{"formula": "Mo2CrRuN4", "sg": "P3m1, no. 156", "case": "P3m1 order with 4% unlike pairs", "xc": "HSE12s", "calculated bandgap [eV]": 0.00}
{"formula": "C6H23N3NiO7Se", "sg": "P-1, no. 2", "xc": "B3LYP", "calculated bandgap [eV]": 4.31}